Computed values

Crystal  Symmetry  Case  Theory  Remark  Principal ⁷³Ge hyperfine value (smallest in size) [MHz]  Principal ⁷³Ge hyperfine value (middle in size) [MHz]  Principal ⁷³Ge hyperfine value (largest in size) [MHz]
diamond-cubic Ge  Fd-3m, No. 227  pair made of substitutional antimony and a germanium vacancy, at the measured lattice, charge 0, spin 1/2, about Cs symmetry, nucleus: Ge with 4 Ge at 2.45 to 2.46 Å, 4.09 Å from the atom with the most spin, mean of 2 alike  HSE06 hybrid DFT  the isotropic part lacks core polarization  -12.6  -13.0  -19.0